First-principles data

Crystal; Symmetry; System; Functional; Remark; Specific surface energy [J m⁻²]; measured
AlGa3As4 (010) surface; Cm; 9.9 Å thick; PET-MAD-S 1.6 (machine-learned potential); -; 0.65; -
InSc2BN4 (010) surface; Cm; 5.2 Å thick; PBE; doubtful: it includes the strain energy of another functional's geometry; 0.91; -
InGaAl2P4 (010) surface; Cm; 6.0 Å thick; PET-MAD-S 1.6 (machine-learned potential); -; 0.93; -
TiNbO4 (100) surface; I-4m2; 7.8 Å thick; r²SCAN+rVV10; doubtful: it includes the strain energy of another functional's geometry; 0.95; -
NbCo6Ge6 (10-11) surface; P6/mmm; 7.5 Å thick; PET-OMat-S (machine-learned potential); -; 1.41; -
InGa3AlP5 (11-20) surface; R3m; 3.9 Å thick; PET-OMat-S (machine-learned potential); -; 0.55; -
CoAl7 (110) surface; P2/m; 12.1 Å thick; PET-OMat-S (machine-learned potential); -; 0.73; -
Cs2SnBr2I4 (110) surface; Imm2; 6.9 Å thick; RPBE; doubtful: it includes the strain energy of another functional's geometry; 0.02; -
PtNiCu2 (010) surface; C2/m; 3.9 Å thick; PET-OMat-S (machine-learned potential); -; 1.99; -
IrCu2Al3 (100) surface; Cmmm; 4.2 Å thick; PBE; doubtful: it includes the strain energy of another functional's geometry; 1.22; -
fcc elemental silver (001) surface; -; 14.2 Å thick; PBE; doubtful: it includes the strain energy of another functional's geometry; 0.74; Ag (Fm-3m): mean surface energy 1.14 J/m² (crystal-vapor)
rhodium silicide (RhSi); P21/c; (001) face, 10.2 Å thick; PBE; -; 1.47; -
rock-salt tin arsenide (110) surface; -; 10.1 Å thick; MACE-MPA-0 (machine-learned potential); -; 0.45; -
nickel monosilicide (NiSi); Pmmn; (010) face, 9.9 Å thick; WC; doubtful: it includes the strain energy of another functional's geometry; 1.86; -
InGaAsSb; R3m; (11-20) surface, 4.3 Å film; LDA; -; 0.43; -
LiCaN (010) surface; Pnma; 5.4 Å thick; TPSS; doubtful: it includes the strain energy of another functional's geometry; 1.10; -
tungsten (W); Im-3m; (110) face, 8.9 Å thick; WC; doubtful: it includes the strain energy of another functional's geometry; 3.53; W (Im-3m): mean surface energy 2.9 J/m² (crystal-vapor)
Si2CGe (11-20) surface; P3m1; 3.4 Å thick; PBEsol; -; 0.50; -
CoNi2Al3; P-3m1; (10-10) surface, 17.5 Å film; r²SCAN+rVV10; doubtful: it includes the strain energy of another functional's geometry; 2.47; -
SrCd2As2; P-3m1; (10-11) surface, 10.2 Å film; PBEsol; -; 0.44; -
InGa2As3 (100) surface; Imm2; 4.1 Å thick; LDA; -; 0.61; -
RhNiAs; P4/nmm; (100) surface, 3.6 Å film; SevenNet-l3i5 (machine-learned potential); -; 1.22; -
IrAl3; P63/mmc; (11-20) surface, 6.4 Å film; LDA; -; 1.67; -
CaZn2As2; P-3m1; (10-11) surface, 12.9 Å film; r²SCAN+rVV10; doubtful: it includes the strain energy of another functional's geometry; 1.01; -